Task: estimate the DFT (PBEsol) result for nickel substituting for manganese (NiMn) in orthorhombic manganese cobalt boride Mn2CoB2 in #65 (8.33% Ni).
Answer: lattice constant a 2.914 Å, lattice constant b 10.36 Å, lattice constant c 2.851 Å, mean distance from the doped site to its 6 nearest neighbours 2.124 Å and change in volume per atom 0.001 %

Q: What does PET-OMat-S (machine-learned potential) give for tetragonal V-Cr compound V3Cr5 in #123 (remark: without LO-TO splitting)?
A: The highest zone-center phonon frequency is 334 cm-1.

Q: What does SOGGA give for La2YIn3SeS5 in Cm (remark: doubtful: it includes the strain energy of another functional's geometry)?
A: The formation energy is -1.3 eV/atom.

Q: What does DFT-LDA give for a neutral germanium interstitial (Ge_i) in rhombohedral Ge3Si in #148 (64-atom cell) (remark: doubtful: the cell, or its vacuum, may be too small for this result)?
A: The density of states within about 0.4 eV of the Fermi level is 0.258 states/eV per atom.